| Compound | Symmetry | Functional | Result |
|---|---|---|---|
| Sc3Pt7Si4 | C2/m | r²SCAN | unscreened plasma energy of free electrons 2.91 eV; least unscreened plasma energy over polarisations 2.24 eV; lowest plasmon 19.82 eV; sunlight absorbed by an opaque piece 47 %; daylight through a 10 nm film 24 %; width of hyperbolic range 0.00 eV |
| Ta3AlC | Cmcm, orthorhombic | r²SCAN | unscreened plasma energy of free electrons 3.68 eV; least unscreened plasma energy over polarisations 2.58 eV; lowest plasmon 21.23 eV; sunlight absorbed by an opaque piece 45 %; daylight through a 10 nm film 23 %; width of hyperbolic range 0.00 eV |
| BaYSe2 | R3m, rhombohedral | r2SCAN+rVV10 | unscreened plasma energy of free electrons 3.37 eV; least unscreened plasma energy over polarisations 2.48 eV; lowest plasmon 1.79 eV; interband onset 0.47 eV; width of clear window above plasmon 0.00 eV; sunlight absorbed by an opaque piece 65 % |
| Ca2Pt4InAl3 | P-4m2, tetragonal | r²SCAN | unscreened plasma energy of free electrons 4.97 eV; least unscreened plasma energy over polarisations 3.85 eV; lowest plasmon 11.12 eV; plasmonic quality −ε1/ε2 at 633 nm 0.97; sunlight absorbed by an opaque piece 29 %; daylight through a 10 nm film 35 % |
| Cu2SbSe4 | P-42m | r²SCAN | unscreened plasma energy of free electrons 2.78 eV; lowest plasmon 17.47 eV; sunlight absorbed by an opaque piece 68 %; daylight through a 10 nm film 61 %; width of hyperbolic range 0.00 eV; mean interband ε2 from 800 to 2500 nm 8.2 |
| TiTaIn2 | P4/mmm, tetragonal | r²SCAN | unscreened plasma energy of free electrons 3.51 eV; least unscreened plasma energy over polarisations 2.69 eV; lowest plasmon 14.64 eV; sunlight absorbed by an opaque piece 46 %; daylight through a 10 nm film 26 %; width of hyperbolic range 0.00 eV |
| HfRhGa2 | Cmcm, orthorhombic | r²SCAN | unscreened plasma energy of free electrons 4.31 eV; least unscreened plasma energy over polarisations 3.32 eV; lowest plasmon 17.14 eV; plasmonic quality −ε1/ε2 at 633 nm 0.06; sunlight absorbed by an opaque piece 45 %; daylight through a 10 nm film 29 % |
| Zr2Ag3 | P4/nmm, tetragonal | r²SCAN | unscreened plasma energy of free electrons 2.93 eV; least unscreened plasma energy over polarisations 2.07 eV; lowest plasmon 11.30 eV; plasmonic quality −ε1/ε2 at 633 nm 0.01; sunlight absorbed by an opaque piece 45 %; daylight through a 10 nm film 23 % |